Simulation summary

monoclinic Zn₂Sn₂AsSb₃ [C2]
functional: SevenNet-l3i5 (machine-learned potential)
average volume per atom: 31.0 A^3/atom

OsPt4 [I4/m]
functional: DFT-r2SCAN
crystallographic density Dx: 21.54 g/cc
mean nearest-neighbour distance: 2.731 Å
a: 6.189 Å
lattice constant c: 3.907 Å
average nearest-neighbor distance at the 12-coordinate Os site: 2.756 Å

trigonal GaAl₃N₂P₂ [P3m1], ε_biax = +3% in the (0001) plane
functional: MACE-MPA-0 (machine-learned potential)
remark: without LO-TO splitting
ω_max(Γ): 648 cm-1

LaThN2I [P21/m], at 1 GPa
functional: DFT-HSE06
min. optical phonon freq. at Γ (imag. as negative): 36.98 cm-1